First-principles data

CHCHCHC adsorbate on Mo(110)
functional: optB88-vdW//rev-vdW-DF2
remark: the same calculation in rev-vdW-DF2 missed its lab check
formation energy (reference species: CH<sub>4</sub>(g), H<sub>2</sub>(g)): 2.68 eV

interstitial O in amorphous In-Zn-O with an In/Zn atomic ratio of 1/1, at a site where it rests at charge 0 as a peroxide ion, with O bonded to In at 2.19 Å, In at 2.23 Å, In at 2.30 Å, and O bonded to Zn at 1.99 Å, In at 2.27 Å, Fermi level at the conduction band minimum, against ½O2
functional: r²SCAN
remark: a learned potential made the glass; not checked against measurements, and a related check on crystals missed; a single hole may be bound too weakly; one site in one model; includes a lasting rearrangement of the glass
defect formation energy E^f[X^q] for q = -1: 0.26 eV

SiH<sub>2</sub>Cl* on ScSi(010) (Sc/Si termination, cell with c < a < b)
functional: rev-vdW-DF2
remark: this method missed its lab check; some starts fell apart, so it may be short-lived
energy of formation from SiH<sub>4</sub>(g), HCl(g) and H<sub>2</sub>(g): -2.14 eV

AlCpCl adsorbed on Al-terminated Al3Ti(110)
functional: optB88-vdW//rev-vdW-DF2
remark: the same calculation in rev-vdW-DF2 missed its lab check
formation energy ΔE<sub>f</sub> with respect to solid aluminum and gaseous CH<sub>4</sub>, HCl and H<sub>2</sub>: 2.94 eV

Ir(PF<sub>3</sub>) on Al/Ir-terminated IrAl(110)
functional: optB88-vdW//rev-vdW-DF2
remark: the same calculation in rev-vdW-DF2 missed its lab check
formation energy ΔE<sub>f</sub> with respect to solid iridium and gaseous HF, PH<sub>3</sub> and H<sub>2</sub>: -1.99 eV

surface-bound Rh(CH<sub>3</sub>C(CH<sub>2</sub>)CH<sub>3</sub>)F<sub>5</sub> on RhAl(110) with mixed aluminum–rhodium termination
functional: rev-vdW-DF2
remark: this method missed its lab check; some starts fell apart, so it may be short-lived
formation energy ΔE<sub>f</sub> with respect to solid rhodium and gaseous CH<sub>4</sub>, HF and H<sub>2</sub>: 2.68 eV

TaH(CH<sub>3</sub>)<sub>3</sub>Cl adsorbed on the Al-terminated Al<sub>3</sub>Ta(110) surface
functional: rev-vdW-DF2
remark: this method missed its lab check
formation energy ΔE<sub>f</sub> with respect to solid tantalum and gaseous CH<sub>4</sub>, HCl and H<sub>2</sub>: -0.01 eV

Ru(PF3)4 adsorbed on Ru(0001)
functional: optB88-vdW//rev-vdW-DF2
remark: the same calculation in rev-vdW-DF2 missed its lab check; some starts fell apart, so it may be short-lived
formation energy ΔE<sub>f</sub> with respect to solid ruthenium and gaseous HF, PH<sub>3</sub> and H<sub>2</sub>: -10.09 eV

CF<sub>3</sub>C(O)CC(CF<sub>3</sub>)O adsorbate on Rh(211)
functional: RPBE//rev-vdW-DF2
remark: the same calculation in rev-vdW-DF2 missed its lab check
reaction energy of formation from gaseous H<sub>2</sub>O, CH<sub>4</sub>, HF and H<sub>2</sub>: 12.56 eV

Cl on O's site in amorphous In-Ga-Zn oxide (In:Ga:Zn = 1:3:2), at an O site originally bonded to Ga at 1.84 Å, Zn at 1.98 Å, Ga at 2.01 Å, Zn at 2.16 Å, Fermi level at the conduction band minimum, against ½Cl2 and ½O2
functional: HSE
remark: a learned potential made the glass; not checked against measurements; one site in one model; the ion has left its site, so it's more like an interstitial near a neutral vacancy
defect formation energy E^f[X^q] for q = -1: 3.64 eV

peroxide defect formed by hole self-trapping (charge state +2) in amorphous In-Ga-Zn-O (In:Ga:Zn = 3:1:2), on atoms within a few Å of an O site at the top of the valence band, originally bonded to Zn at 1.95 Å, Zn at 2.00 Å, In at 2.08 Å, Zn at 2.39 Å, Fermi level at the conduction band minimum, against the perfect film
functional: HSE
remark: a learned potential made the glass; not checked against measurements, and a related check on crystals missed; one site in one model
defect formation energy E^f[X^q] for q = +2: 1.95 eV

Si-terminated MoSi<sub>2</sub>(10-11) slab (hexagonal bulk structure) with CH<sub>2</sub>CH adsorbed
functional: RPBE//rev-vdW-DF2
remark: the same calculation in rev-vdW-DF2 missed its lab check
formation energy (reference species: CH<sub>4</sub>(g), H<sub>2</sub>(g)): 2.28 eV

F at an interstitial site in amorphous In-Ga-Zn oxide (In:Ga:Zn = 2:1:1 at. ratio), at a site where it rests at charge -1 as a fluoride ion, with F bonded to In at 2.15 Å, Zn at 2.23 Å, In at 2.24 Å, Fermi level at the conduction band minimum, against ½F2
functional: HISS
remark: a learned potential made the glass; not checked against measurements; one site in one model
defect formation energy E^f[X^q] for q = -1: -3.64 eV

H2O/2OH defect from one additional water molecule in amorphous In-Ga-Zn-O (cation composition 3:1:1), at a site beside a void where it rests at charge 0 as two hydroxyls, with O bonded to Zn at 2.04 Å, Zn at 2.08 Å, Zn at 2.12 Å, and O bonded to Ga at 2.10 Å, In at 2.12 Å, Zn at 2.12 Å, Fermi level at the conduction band minimum, against water vapour
functional: HSE06 (relaxed in HSE06)
remark: a learned potential made the glass; not checked against measurements, and a related check on crystals missed; without dispersion; one site in one model
defect formation energy E^f[X^q] for q = 0: -0.79 eV

chlorine incorporated in place of oxygen in an amorphous oxide of In, Ga and Zn in the atomic ratio 1:3:6, mean over sites, Fermi level at the conduction band minimum, against ½Cl2 and ½O2
functional: r²SCAN
remark: a learned potential made the glass; not checked against measurements
defect formation energy E^f[X^q] for q = +1: 1.49 eV

CH<sub>2</sub>CHCHCHO adsorbate on Ir(211)
functional: rev-vdW-DF2
remark: this method missed its lab check
energy of formation from CH<sub>4</sub>(g), H<sub>2</sub>O(g) and H<sub>2</sub>(g): 2.09 eV

Nb(CH3O) adsorbed on Si-terminated NbSi2(10-12)
functional: optB88-vdW//rev-vdW-DF2
remark: the same calculation in rev-vdW-DF2 missed its lab check
formation energy ΔE<sub>f</sub> with respect to solid niobium and gaseous CH<sub>4</sub>, H<sub>2</sub>O and H<sub>2</sub>: -0.56 eV

V_O near the a-Al<sub>2</sub>O<sub>3</sub>/a-InGaZnO<sub>4</sub> interface, 2.5 Å into the amorphous InGaZnO4 from interface 2, at a site bonded to 1 Ga + 2 In + 1 Zn, Fermi level at the VBM of amorphous InGaZnO4, against O2 molecules
functional: HISS
remark: one site in one model; a nearby site is lower; a lower state of another sort isn't counted; not checked against measurements
E^f (q = +1): 2.09 eV

CNC(CH2)NC adsorbate on Co(0001)
functional: r2SCAN+rVV10//rev-vdW-DF2
remark: the same calculation in rev-vdW-DF2 missed its lab check
energy of formation from CH<sub>4</sub>(g), NH<sub>3</sub>(g) and H<sub>2</sub>(g): 7.60 eV

Mo2N [I41/amd], neutral Mo vacancy
functional: r²SCAN
remark: not checked against measurements; the host's order may not be its lowest; the perfect host can distort, which makes this less sure
E<sub>f</sub> (bulk Mo reference): 0.36 eV

star-C4 adsorbed on Al-terminated γ-TiAl(110), star-C4: three bare carbon atoms around a fourth
functional: RPBE//rev-vdW-DF2
remark: the same calculation in rev-vdW-DF2 missed its lab check
formation energy (reference species: CH<sub>4</sub>(g), H<sub>2</sub>(g)): 6.73 eV

O interstitial in low-density amorphous InGaZnO<sub>4</sub> (4.75 g/cm³), at a site where it rests at charge 0 as a peroxide ion, with O bonded to Zn at 1.96 Å, Ga at 2.13 Å, and O bonded to Zn at 2.02 Å, In at 2.16 Å, Fermi level at the conduction band minimum, against ½O2
functional: r²SCAN
remark: a learned potential made the glass; not checked against measurements, and a related check on crystals missed; a single hole may be bound too weakly; one site in one model
defect formation energy E^f[X^q] for q = -1: -0.38 eV

H2O/2OH defect from one additional water molecule in amorphous In-Ga-Zn-O (cation composition 2:3:1), mean over sites beside voids, Fermi level at the conduction band minimum, against water vapour
functional: HISS
remark: a learned potential made the glass; not checked against measurements, and a related check on crystals missed; without dispersion
formation energy (charge 0, as two hydroxyls): -0.93 eV
formation energy (charge 0, as a whole molecule): -0.28 eV

substitutional fluorine impurity (F_O) in an amorphous oxide of In and Ga in the atomic ratio 2:1, at an O site originally bonded to In at 2.16 Å, In at 2.17 Å, In at 2.25 Å, In at 2.30 Å, Fermi level at the conduction band minimum, against ½F2 and ½O2
functional: HSE06 (relaxed in HSE06)
remark: a learned potential made the glass; not checked against measurements; one site in one model; may include the glass's own relaxation
defect formation energy E^f[X^q] for q = +1: -1.24 eV